First-principles data

[TASK] interstitial oxygen near the interface between amorphous HfO2 and the underlying amorphous In2O3, at a depth of 1.4 Å in amorphous In2O3 from interface 1, bonded to 2 In + 1 O for q = +2 and to 4 In for q = -2 (remark: one site in one model; the glass itself may hold the carrier; includes a wider rearrangement of the stack; the defect moves or rebonds away from this site; not converged with the cell's size; its depth differs with its charge; the same calculation in HSE06 missed its lab check): E(+2/0) − EV, with EV of amorphous In2O3 = 0.12 eV